formula, system, functional, remark, closest Mg-Si approach [Å], closest Mg-Ni approach [Å], magnesium solute charge by Bader partitioning [e], extra boundary-normal displacement of the grains compared with the clean boundary (positive = expansion) [Å]
Mg on the Ni site at the (011) twin boundary in MnP-type NiSi, 3.01 solute atoms per nm², r²SCAN, the solute changed the boundary's structure, 2.54, 2.61, 1.60, 0.38